DFT results

amorphous indium-gallium oxide (3:1 In:Ga), O atom (bonded to 3 In; 3.85 Å from the defect) at interstitial H (charge -1; as H on metal; nearest metals In at 1.8 Å, In at 2.1 Å, In at 2.3 Å, In at 2.8 Å and In at 3.5 Å) / r²SCAN (remark: such values missed their lab check; a learned potential made the glass; usually not the lowest form at this charge) / C_Q(¹⁷O) 5.01 MHz / quadrupole asymmetry parameter η 0.27